Simulation summary

Calculations on LiAgTaNbO6 (R3) (on the lattice of NaLiTaNbO6) with HSE06@PBE yield a theoretical energy gap of 4.1 eV.
With MACE-MPA-0 (machine-learned potential), we obtain for B3 MgS a Hill shear modulus of 19.51 GPa, a Hill-averaged Young's modulus of 52.49 GPa, an energy relative to the rock-salt phase of 9.98 meV atom⁻¹, a VRH Poisson's ratio of 0.345, a polycrystalline P-wave velocity of 6.402 km/s and an isotropic aggregate VS of 3.112 km/s.
With PBEsol, we obtain for Fe2PtNi (Pmmm) (+1.5% biaxial strain in the (010) plane) a theoretical energy gap of 0.0 eV.
With GW (G0W0@LDA), we obtain for Mg3SeTe2 (P3m1) a theoretical smallest direct gap of 2.996 eV.
Calculations on Be3MnCoZn3 (P-4m2) with MACE-MPA-0 (machine-learned potential) yield a ΔEf of 0.0 eV atom⁻¹.
With PBE, we obtain for RuFe2Pd (P4/mmm) (remark: doubtful) a density of states within about 0.4 eV of the Fermi energy of 1.236 states/eV per atom and a maximum local spin moment of 2.985 μ_B.
Calculations on NbWTe4 (P-6m2) with PET-OMAD-S (machine-learned potential) (remark: doubtful: it includes the strain energy of another functional's geometry) yield a ΔEf of -0.2 eV atom⁻¹.
Calculations on CsLiTa2O6 (Fm-3m) with vdW-DF-cx (remark: doubtful: it includes the strain energy of another functional's geometry) yield a ΔEf of -2.6 eV atom⁻¹.